Within r2SCAN, MgZnO2 (Pmc21) with Cl on 6.25% of the O sites (2.6×10²¹ cm⁻³) (ordered alloy, periodic array of neutral dopants, site beside 2 Mg and 2 Zn, at the undoped r2SCAN lattice, site symmetry m, no spin-orbit coupling) (remark: the same calculation in HSE06 missed its lab check; another form is close in energy, and other methods may prefer it) is found to have a theoretical doping-induced band gap change between the host-like band edges of 0.150 eV.

Within r2SCAN, an O atom (bonded to 1 Ga and 2 Zn; 3.69 Å from the defect) at an O vacancy holding one H (charge +1; as H on metal; the missing O was bonded to 2 Ga and 1 Zn; nearest metals Ga at 1.6 Å, Zn at 1.9 Å, Ga at 2.1 Å, Zn at 3.4 Å and Zn at 3.7 Å) in amorphous oxide of Ga and Zn in the atomic ratio 2:1 (remark: not checked against measurements; a learned potential made the glass; without the cell's charged background, about 0.2 eV higher per unit of positive charge; with the core hole its sign may differ) is found to have an initial-state O 1s core-level binding energy shift relative to the O average in the defect-free film of -0.60 eV and an initial-state O 1s core-level binding energy shift relative to the same atom in the defect-free structure of -0.36 eV.

the reaction SiH2I2* → SiH2I* + I* on Ni-terminated δ-Ni2Si(100) (axes b < a < c) precovered with 2.9 CH2CHCH2 per nm² (1.05 nm² cell) was studied in harmonic transition-state theory on RPBE//rev-vdW-DF2 (remark: the layer rearranges into a higher form than its reference, and a lower one may exist; it may split as it lands; the barrier may be too high, as the path starts above the reactants' lowest state; the saddle has no imaginary mode on a rigid slab; the barrier may be too low, as DFT didn't follow the whole path), where its log10 kf(200 °C) in s⁻¹ equals -1.6, its log10 kf(300 °C) in s⁻¹ equals 0.8 and its log10 kf(400 °C) in s⁻¹ equals 2.5.

the gas-phase ligand-exchange reaction Ta(CH3)3Br2 + Al(CH3)3 → Ta(CH3)4Br + Al(CH3)2Br was studied in PBE0-D3(BJ) on a saddle from the learned potential OrbMol-v2 (remark: not checked against measurements; DFT didn't confirm this saddle), where its electronic energy of the singlet transition state relative to the separated reactants equals -32.6 kJ mol⁻¹.

The reaction Al-O + H2 → Al-H + H-O of one molecule with one Al-O bond in Al2SiO5 (amorphous) (mean of representative bonds, n = 3) was studied in rev-vdW-DF2 on r2SCAN+rVV10 geometries (remark: the same calculation in r2SCAN+rVV10 missed its lab check on reaction energies; a learned potential made the glass; the search is unsure in glasses with a metal; many such bonds gave no path; at some sites the attacked bond doesn't fully break), where its reaction energy relative to the gas-phase molecule and the pristine glass (negative = exothermic) equals 2.16 eV.

Within r2SCAN, an Au–S defect pair (Au_Si–S_Si) in diamond cubic Si (Fd-3m, No. 227) (charge-state-specific ground-state geometry) is found to have a lowest eigenvalue of the elastic dipole tensor in charge state -1, with the Fermi level at the VBM (positive for lattice expansion) of 0.6 eV, a middle eigenvalue of the elastic dipole tensor, charge state -1, EF at the valence band maximum (positive for lattice expansion) of 1.5 eV and a largest elastic dipole eigenvalue at charge -1, Fermi energy at the valence-band maximum (positive if the lattice expands) of 1.5 eV.

Within HSE06+D3(BJ)//r2SCAN+rVV10, Sb_1/α-Al2O3(0001) (adatom on the bare support) (remark: not checked against measurements) is found to have an Eb of the adatom relative to the free atom (negative = bound) of -1.185 eV.

The reaction Si-H + HBr → Si-Br + H2 of one molecule with one Si-H bond in hydrogenated amorphous silicon (a-Si:H) containing 10% hydrogen (H12Si108 supercell) (selected Si–H bond, r = 1.49 Å, low TS energy, Si (attacked) 1.49 Å from H and 2.32, 2.32, 2.35 Å from its Si neighbours, H (leaving) bound to 1 Si) was studied in transition-state theory on r2SCAN+rVV10 (remark: not checked against measurements; a learned potential made the glass; other bonds change too; some cells of the glass have a lower form; the highest of 3 saddles; a higher saddle may lie on the way; no tunnelling or back reaction), where its log10 of the rate in s⁻¹, normalized per bond, at the equilibrium gas loading for 1 bar and 400 °C equals 4.7 and its log10 of the rate in s⁻¹, normalized per bond, at the equilibrium gas loading for 1 bar and 900 °C equals 5.1.

Within harmonic transition-state theory on r2SCAN+rVV10//rev-vdW-DF2, the reaction SiH3N(CH3)2* → SiH2N(CH3)2* + H* on Si-terminated C54-TiSi2(111) precovered with 1.7 C6H6 per nm² (1.82 nm² cell) (remark: the same calculation in rev-vdW-DF2 missed its lab check on clean surfaces' barriers; may be too fast, as any rise to the separated fragments isn't counted) is found to have a log10 kf(200 °C) in s⁻¹ of 12.5, a log10 kf(300 °C) in s⁻¹ of 12.6 and a log10 kf(400 °C) in s⁻¹ of 12.7.

Within r2SCAN, a Zn atom (bonded to 4 O and 1 H; to 4 O without the defect; 2.10 Å from the defect) at an O vacancy with one H 2.6 Å away (charge -1; as H on metal; the missing O was bonded to 1 In, 1 Ga and 2 Zn; the metals nearest to the vacant site are Ga at 1.6 Å, In at 1.7 Å, Zn at 2.2 Å, Zn at 2.3 Å and Zn at 3.6 Å) in amorphous mixed oxide of indium, gallium and zinc in the atomic proportions 2:1:1 (remark: such values missed their lab check; a learned potential made the glass; metals trap two of the electrons, and in HSE06 such forms are almost never as stable as charge +1) is found to have a ⁶⁷Zn C_Q of -21.1 MHz and a η (EFG) of 0.74.

CC(O)CC(O)O adsorbed on Ir(100) was studied in rev-vdW-DF2 (remark: this method missed its lab check), where its E_form (ref. CH4(g), H2O(g), H2(g)) equals 5.68 eV.

Within r2SCAN-D4/SMD//B3LYP-D4, the aqueous cleavage of the Ge-Ge bond of GeH2-Ge on an edge of a ten-atom cage cut from germanium and capped with H, as on a (100) face (a cluster model of germanium) by F⁻ (3 extra explicit H2O, [etchant] = 1 M, direct route, no adduct) (remark: this method missed its lab check) is found to have a G_rel of the reactant complex (RC) at 25 °C, with the infinitely separated reactants set to zero of 29.8 kJ mol⁻¹, a Gibbs energy of I1 relative to the free reactants, bond broken and a new group on the center, at 25 °C of 128.5 kJ mol⁻¹, a ΔG(IM2) relative to isolated reactants (bond cleaved, new group on central atom, T = 25 °C) of 132.0 kJ mol⁻¹, a Gibbs free energy change from the isolated reactants to the third transition state (coupled Ge-F cleavage and H transfer) at 25 °C of 142.2 kJ mol⁻¹ and a ΔGPC relative to isolated reactants (T = 25 °C) of 86.5 kJ mol⁻¹.

Within binary-encounter-Bethe (BEB) theory on G0W0 levels//ωB97X-D3(BJ), gaseous SnMe2I (name: iododimethyltin) (remark: not checked against measurements) is found to have a total ionization cross section at an incident electron energy of 50 eV of 16.7 Å², a total ionization cross section at an incident electron energy of 70 eV of 16.6 Å², a total ionization cross section at an incident electron energy of 100 eV of 15.3 Å², a total ionization cross section at an incident electron energy of 200 eV of 11.3 Å², a total ionization cross section at an incident electron energy of 500 eV of 6.26 Å² and a total ionization cross section at an incident electron energy of 1000 eV of 3.70 Å².

A Sr–vacancy defect pair (Sr_Zr–V_O) in m-ZrO2 (charge-state-specific ground-state geometry) was studied in HSE06 (remark: the supercell may bias an open shell's anisotropy; not checked against measurements), where its dΔE_f/dε for (001) in-plane biaxial strain (positive in tension), q = -1, εF = 0 at the VBM equals -190 meV/% and its strain derivative of the defect formation energy under uniaxial tension along [100], charge state -1, Fermi level at the VBM equals -68 meV/%.

The band of the antisymmetric Ru-O stretch of O bonded to three Ru and Si (one mode per cell) at the reacting site after the step SiMe3(NMe2) → SiMe3* + NMe2* on Ru(0001) with hcp-site O at one-quarter-monolayer coverage in a (2×2) arrangement (1.0 nm² surface cell) was studied in rev-vdW-DF2 (remark: the product may have lower forms), where its average length of the stretching bonds equals 2.203 Å.

the intermediate in the aqueous cleavage of the Si-Br bond of Si(SiH3)3-Br (a cluster model of silicon after a halogen's etch) by HF2⁻ (2 further explicit waters, etchant at 1 mol/L, associative path; at this point: adduct) was studied in B3LYP-D4/C-PCM, where its distance between the central Si and the leaving Br equals 2.920 Å, its d(Si–F) of the new bond equals 1.728 Å and its angle between the newly formed bond and the leaving-group bond equals 180 deg.

Si2Cl6 adsorbed at Ni/Si-terminated NiSi(111) with 1.9 nm⁻² of pre-adsorbed Me-amd (1.54 nm² cell, Me-amd: N,N'-dimethylacetamidinate) was studied in rev-vdW-DF2 (remark: this method missed its lab check on clean surfaces; the search may have missed a lower arrangement of the layer; the clean surface's cell may differ in width), where its change in adsorption energy relative to the clean surface (positive = weaker binding) equals -0.13 eV.

Within HSE06 on r2SCAN geometries, a Zn atom (neighbours O at 1.92, 1.98 and 2.00 Å; H at 1.60 Å; nearest metal Zn at 2.69 Å; 1.6 Å from the defect) at an O vacancy holding one H (charge -1; as H on metal; the missing O was bonded to 1 In and 3 Zn; nearest metals Zn at 1.9 Å, Zn at 2.1 Å, In at 2.3 Å, Zn at 2.4 Å and Zn at 2.8 Å) in amorphous oxide of In and Zn in the atomic ratio 1:2 (remark: such values missed their lab check; a learned potential made the glass; it may ionize in a larger cell; metals trap two of the electrons, and in HSE06 such forms are almost never as stable as charge +1) is found to have a ⁶⁷Zn C_Q of 18.0 MHz and a η (EFG) of 0.66.

Within RPBE//rev-vdW-DF2, the reaction of adsorbed NiCl with adsorbed H to give adsorbed Ni and adsorbed HCl on the Al-terminated (10-11) surface of Ni2Al3 (remark: the path's real top is probably higher; only an estimate, as no saddle converged; the top lies below the separated reactants or products) is found to have a transition-state energy relative to the separately adsorbed reactants of 2.20 eV.

the sixth intermediate in the aqueous cleavage of the Si-O bond of Si(NH2)2(OH)-OSiH3 (a cluster model of silicon oxynitride) by H3PO4 with H3O⁺ (3 further explicit waters, etchant at 1 mol/L, its parts already together, associative path; at this point: adduct) was studied in ωB97M-V/SMD//B3LYP-D4, where its WBI of the Si–O bond to the leaving group equals 0.56, its IAO net charge q(Si) of the central atom equals 1.79 e and its partial charge on the leaving oxygen from intrinsic atomic orbital analysis equals -1.01 e.

Within r2SCAN, an In atom (neighbours O at 2.02, 2.03, 2.10 and 2.10 Å; nearest metal Ga at 3.14 Å; 2.27 Å from the defect) at an O vacancy (charge +2; the missing O was bonded to 3 In and 1 Ga; nearest metals In at 2.3 Å, Ga at 2.4 Å, In at 2.5 Å, In at 3.2 Å and Ga at 3.5 Å) in amorphous oxide of In and Ga in the atomic ratio 2:1 (remark: such values missed their lab check, which had only other elements; a learned potential made the glass) is found to have a C_Q (e²qQ/h) of ¹¹⁵In of 325 MHz and a η (EFG) of 0.46.

The band of the antisymmetric Mo-N stretch of NH2 bonded to two Mo (2 modes per cell) at the reacting site after the step N2H4 → NH2* + NH2* (N2H4 dissociates at its N-N bond) on clean Mo(110) surface (1.1 nm² surface cell) was studied in r2SCAN+rVV10 (remark: not checked against measurements; the product may have lower forms), where its surface-normal component of the infrared intensity per cell equals 0.0 km/mol.

Within r2SCAN, a Be–Se defect pair (Be_In–Se_P) in zincblende InP (F-43m, No. 216) (charge-state-specific ground-state geometry) is found to have a lowest principal elastic dipole moment at charge 0 (positive sign: defect expands the lattice) of -7.9 eV, an intermediate eigenvalue of the elastic dipole tensor in charge state 0 (positive for lattice expansion) of -7.9 eV and a largest eigenvalue of the defect force-dipole tensor at charge 0 (positive when the defect expands the lattice) of -6.4 eV.

Within ωB97M-V/SMD//B3LYP-D4, the aqueous cleavage of the Si-N bond of Si(NH2)2(OH)-NHSiH3 (a cluster model of silicon nitride) by OH⁻ (4 further explicit waters, etchant at 1 mol/L, associative path) (remark: this method missed its lab check; ωB97M-V's Si-N barriers are far below those from measured etch rates) is found to have a gas-phase ΔEel part of the activation Gibbs energy at 25 °C of 43.8 kJ mol⁻¹, a solvation part of ΔG_act (continuum model, T = 25 °C) of 14.0 kJ mol⁻¹, a ZPE contribution to ΔG‡ at 25 °C of -6.5 kJ mol⁻¹, a ΔH‡_thermal (25 °C, excl. ZPE) of -2.3 kJ mol⁻¹ and an activation entropy term −TΔS‡ at 25 °C of 6.5 kJ mol⁻¹.

Within ωB97M-V/SMD//B3LYP-D4 with no outer waters, the neutral complex [GeF(OH)(H2O)2] in water (four-coordinate seesaw, total spin 0) is found to have a WBO(Ge–F) of 0.59, a Wiberg index for the germanium–hydroxide bond of 0.77, a lowest Ge–OH2 Wiberg bond index of 0.21 and a greatest Ge–Ow Wiberg index among the water ligands of 0.22.

Within rev-vdW-DF2, the reaction Ni(Me-amd)2* → Ni(CH3NC(CH3)NCH2)(Me-amd)* + H* on Al/Ni-terminated NiAl(110) precovered with 21.9 Ni per nm² (1.64 nm² cell, Me-amd: N,N'-dimethylacetamidinate) (remark: this method missed its lab check on clean surfaces' barriers; the program warned about an electronic state; the clean surface was searched harder than the layer; it binds differently on the clean surface) is found to have a transition-state energy relative to that on the clean surface, both referenced to the gas phase of -1.04 eV.

Within optB86b-vdW on r2SCAN geometries, Be migration by the vacancy mechanism in NbSi2 (P6222) (on Si's site, paired with a vacancy of Si) (remark: not checked against measurements; activation energies built on it missed their lab check) is found to have an in-plane migration barrier, (001) plane of 0.81 eV, an upper limit on the migration energy for diffusion in all three dimensions of 1.02 eV and an E_saddle,max (solute hops) − E_min (solute–vacancy pair) of 0.81 eV.

Within PBE0-D3(BJ)/SMD//B3LYP-D4 with 12 explicit outer waters, C3H4N2 binding to [Cr(C3H4N2)(H2O)5]³⁺ in water (giving [Cr(C3H4N2)2(H2O)4]³⁺ + H2O) (ligand, in any protonation state: imidazole) (remark: the same calculation in ωB97M-V/SMD missed its lab check; the method's mean absolute error on like measurements is 3.3 log units) is found to have a log₁₀ K_bind (25 °C) of 4.3.

Within r2SCAN, a Ga atom (bonded to 4 O; 3.49 Å from the defect) at interstitial H (charge -1; as H on metal; nearest metals Ga at 1.5 Å, Ga at 2.6 Å, Ga at 3.4 Å, Ga at 3.4 Å and Ga at 3.5 Å) in a-Ga2O3 (remark: such values missed their lab check; a learned potential made the glass; usually not the lowest form at this charge) is found to have a ⁷¹Ga C_Q of -22.2 MHz and a η (EFG) of 0.13.

Within r2SCAN, an O atom (bonded to 1 In, 1 Ga and 2 Zn; 2.80 Å from the defect) at interstitial H (charge -1; as a hydroxyl; nearest metals Ga at 2.4 Å, Zn at 2.6 Å, In at 2.8 Å, Ga at 3.0 Å and Ga at 3.1 Å) in amorphous mixed oxide of indium, gallium and zinc in the atomic proportions 2:3:1 (remark: not checked against measurements; a learned potential made the glass; metals trap two of the electrons, and in HSE06 such forms are almost never as stable as charge +1; includes a lasting rearrangement of the glass; without the cell's charged background, about 0.2 eV higher per unit of positive charge; with the core hole its sign may differ) is found to have an initial-state O 1s core-level binding energy shift relative to the O average in the defect-free film of -0.44 eV and an initial-state O 1s core-level binding energy shift relative to the same atom in the defect-free structure of -0.50 eV.

Within LAK on r2SCAN geometries, a Zn atom (bonded to 4 O; 3.80 Å from the defect) at an O vacancy holding two H (charge +2; as one H on metal and a hydroxyl; the missing O was bonded to 2 Ga and 1 Zn; nearest metals Zn at 1.7 Å, Ga at 1.8 Å, Ga at 3.0 Å, Ga at 3.1 Å and Ga at 3.6 Å) in amorphous oxide of Ga and Zn in the atomic ratio 1:1 (remark: such values missed their lab check; a learned potential made the glass; includes a lasting rearrangement of the glass) is found to have a ⁶⁷Zn C_Q of 15.2 MHz.

The band of the torsion of OH bonded to Si (one mode per cell) at the reacting site after the step O-SiMe3* + ZrCl4 → O-ZrCl3* + SiMe3Cl (earlier: SiMe3(NMe2) binds at O-H and loses NMe2 as HNMe2) on α-cristobalite SiO2(101) with 4.9 single silanols per nm² (1.6 nm² cell) was studied in PBEsol (remark: such values missed their lab check in r2SCAN+rVV10; the product may have lower forms), where its harmonic vibrational frequency equals 532 cm^-1.